Calculated properties

The Ti-vacancy pair (TiHf–VO) in monoclinic HfO2 in P2_1/c (charge -2, spin 1, on the O site with 4 Hf at a mean 2.20 Å, about C1 symmetry, nucleus: Hf with 7 O at 2.07 to 2.26 Å, 3.39 Å from the atom with the most spin) was studied in r2SCAN on HSE06 geometries (remark: hardly checked against measurements for such a metal; the isotropic part lacks core polarization), where its isotropic ¹⁷⁷Hf hyperfine coupling a equals 3.66 MHz and its axial ¹⁷⁷Hf hyperfine coupling b (A∥ = a + 2b) equals -0.16 MHz.